Ti2MnFe (Fm-3m, no. 225)
functional: BEEF-vdW
remark: doubtful: it includes the strain energy of another functional's geometry
formation energy: -0.34 eV/atom

YSeF (P63/mmc, no. 194)
functional: hybrid DFT (HSE06)
formation energy: -3.07 eV/atom

Co3PdNi (Cmcm, no. 63)
functional: DFT (r2SCAN)
remark: doubtful: it includes the strain energy of another functional's geometry
formation energy: 0.04 eV/atom

Ba2Sr2PbGeS8 (Pm, no. 6)
functional: DFT (LDA)
remark: doubtful: it includes the strain energy of another functional's geometry
formation energy: -1.43 eV/atom

SrIrO4 (C2/c, no. 15)
functional: MACE-MPA-0 (machine-learned potential)
formation energy: -1.62 eV/atom

Mg2Cd2S3Se (Pmmm)
functional: DFT (r2SCAN)
formation energy: -1.12 eV/atom

Hg2SiTe4 (I-42m)
functional: r2SCAN+rVV10+SOC
remark: doubtful: it includes the strain energy of another functional's geometry
formation energy: -0.13 eV/atom

RuCuAl4 (P4/mmm, no. 123)
functional: DFT (LDA)
remark: doubtful: it includes the strain energy of another functional's geometry
formation energy: -0.25 eV/atom

TaNb2W8 (C2/m)
functional: SOGGA
remark: doubtful: it includes the strain energy of another functional's geometry
formation energy: -0.06 eV/atom

tetragonal SrSnO3 (I4/mcm, no. 140)
functional: DFT (r2SCAN)
formation energy: -2.51 eV/atom

Nb8NiPt3 (C2/m, no. 12)
functional: optPBE-vdW
formation energy: -0.35 eV/atom

KAg3ZrS4 (P-43m, no. 215)
functional: MS-PBEl
formation energy: -0.79 eV/atom

As3Se4 (R-3m, no. 166)
functional: vdW-DF3-opt1
formation energy: -0.05 eV/atom

NaNiO2 (Pmmn, no. 59)
functional: mBEEF
remark: doubtful: it includes the strain energy of another functional's geometry
formation energy: -1.38 eV/atom

Ni2AlSi2Ge (P21)
functional: MS1
remark: doubtful: it includes the strain energy of another functional's geometry
formation energy: -0.34 eV/atom

MoNiB2 (Pnma, no. 62)
functional: DFT (r2SCAN)
formation energy: -0.39 eV/atom